Simulation summary

* BaNiN (P42/mmc), double counting: following, bands: pbesol, kelvin: 600: PBEsol+DMFT at 600 K, paramagnetic paramagnetic DMFT band gap 0.0 eV, DFT+DMFT mass enhancement factor 1.44, DMFT electronic specific heat coefficient per formula unit 4.6 mJ/(mol K²), largest screened local moment along one axis from paramagnetic DMFT 0.15 μB, maximum DMFT instantaneous local moment √⟨m_z²⟩ 1.01 μB
* AlZrMoS5 (R-3m): r²SCAN+rVV10 density ρ 3.94 g/cm3, energy relative to the most stable decomposition products 44 meV per atom, cohesive energy per atom 5.21 eV/atom, DOS at the Fermi level 0.24 per eV per atom
* CoPdZrO6 (P-31m): r²SCAN+U density ρ 6.03 g/cm3, energy relative to the most stable decomposition products 166 meV per atom
* tetragonal FeRuO$_4$ (I4$_1$md): r²SCAN density ρ 5.92 g/cm3, energy relative to the most stable decomposition products -7 meV per atom, cohesive energy per atom 5.05 eV/atom
* orthorhombic BaCuTiTe$_3$ (Cmcm): GGA-PBEsol volume 26.8 Å3/atom
* trigonal V$_2$Cr$_2$GaAl (01$\bar{1}$1) surface (P3m1): r²SCAN surface energy per unit area 2.24 J/m2
* triclinic CuCoInO$_4$ (P$\bar{1}$): r²SCAN+U maximum atomic magnetic moment μ$_{max}$ 2.47 μB
* trigonal Bi$_2$ZrO$_6$ (P312): r²SCAN net magnetization 0.00 Bohr magnetons per atom
* rhombohedral V$_2$Cr$_2$C$_3$ (R$\bar{3}$m), double counting: fixed, bands: r2scan, kelvin: 600: r²SCAN+DMFT at 600 K with a fixed double counting DMFT magnetic-ion character of the band-edge states (lesser of the two edge values, 0 if there is no gap or a broad band defines it) 0.00 %
* orthorhombic Nb$_5$VS$_8$ (Pmna): r²SCAN volume 17.6 Å3/atom
* orthorhombic SrNi$_5$Si$_2$P (Cmcm): r²SCAN volume 13.8 Å3/atom
* Cu2NiWS5 (C2): r²SCAN+rVV10 volume 20.3 Å3/atom
* CaNb2S6 (P-62m): r²SCAN net magnetization 0.00 Bohr magnetons per atom
* hexagonal Zn$_3$InBi$_3$ (P$\bar{6}$2m): r²SCAN+rVV10 volume 23.8 Å3/atom
* VCr2CoAs3 (C2/m): r²SCAN+rVV10 E$_{form}$ -0.40 eV/atom
* triclinic CoHfSnO$_6$ (P$\bar{1}$): r²SCAN+U+rVV10 E$_{form}$ -2.19 eV/atom
* Mn2Si3O8 (P-1): HSE calculated smallest valence-to-conduction band separation at the same k-point 3.31 eV
* cubic W$_3$Mn$_2$C (P4$_1$32): r²SCAN bulk modulus 243 GPa
* hexagonal ThAlSi$_2$ (P$\bar{6}$m2): r²SCAN net magnetization 0.00 Bohr magnetons per atom
* tetragonal ClF$_5$ (I4): r²SCAN modulus of elasticity in shear 3 GPa, Young's modulus E 8 GPa
* monoclinic BaBiSbSe$_2$ (P2$_1$/m), non-spin-polarized: r²SCAN E$_{form}$ -1.09 eV/atom
* chalcopyrite CuAlTe$_2$: r²SCAN E$_{form}$ -0.42 eV/atom
* tetragonal La$_5$Fe$_2$Ga (I4/mcm): r²SCAN maximum atomic magnetic moment μ$_{max}$ 2.53 μB, μ_0M_s 0.00 T, abs((N_↑ − N_↓)/(N_↑ + N_↓)) at E$_F$ 0.00 %, energy change from FM to the most stable non-FM ordering -81 meV per magnetic atom
* orthorhombic MnNiAs (Pnma): r²SCAN net magnetization 1.33 Bohr magnetons per atom
* Mn5P2Te2 (P-3m1): r²SCAN volume 19.7 Å3/atom
* hexagonal Mg$_2$Ti$_3$O$_8$ (P6$_3$mc): r²SCAN modulus of elasticity in shear 70 GPa, Young's modulus E 181 GPa
* MgSiO$_3$ post-perovskite (Cmcm): the RPA on two polymorphs random phase approximation correction to the energy above the starting structure 0.0 meV per atom, E$_{RPA}$ − E$_{RPA}$(start) 0.0 meV per atom
* TaNb2O5 (R-3m): r²SCAN net magnetization 0.00 Bohr magnetons per atom
* rhombohedral Sr$_3$SnOS$_4$ (R3c): r²SCAN E$_{form}$ -2.03 eV/atom
* triclinic Ca$_2$RuO$_5$ (P$\bar{1}$): r²SCAN density ρ 4.38 g/cm3, energy relative to the most stable decomposition products 101 meV per atom, cohesive energy per atom 5.20 eV/atom
* trigonal GaMoSbSe$_5$ (P$\bar{3}$): r²SCAN+rVV10 energy relative to the most stable decomposition products 65 meV per atom, cohesive energy per atom 3.69 eV/atom, DOS at the Fermi level 0.08 per eV per atom
* CrRh3O6 (P2/c): r²SCAN+U volume 10.2 Å3/atom